## Ti₂Pd₂Cu₃ (No. 12)
DFT-r2SCAN results
formation energy: -0.33 eV/atom

## ZnCo₄Se₈ (No. 216)
DFT-r2SCAN results
formation energy: -0.37 eV/atom

## Ca2CuIrO6 (P-1)
r2SCAN+U results
formation energy: -1.88 eV/atom

## C₁₂H₁₀MnN₂O₆ (No. 15)
r2SCAN+rVV10 results
formation energy: -0.49 eV/atom

## YSc2Au6 (C2/m)
DFT-r2SCAN results
formation energy: -0.79 eV/atom

## BiAuOTe (P4/nmm)
DFT-r2SCAN results
formation energy: -0.52 eV/atom

## CoNiGe₄ (No. 166)
DFT-r2SCAN results
formation energy: -0.08 eV/atom

## LaGa₄Al (No. 63)
DFT-r2SCAN results
formation energy: -0.36 eV/atom

## lutecium (Lu) (No. 166)
DFT-r2SCAN results
formation energy: 0.01 eV/atom

## LiTlHg₂I₆ (No. 148)
r2SCAN+rVV10 results
formation energy: -0.57 eV/atom

## AgCu₄(AsO₄)₃ (No. 15)
r2SCAN+U results
formation energy: -1.13 eV/atom

## Ni₉AlGe₂ (No. 123)
DFT-r2SCAN results
formation energy: -0.30 eV/atom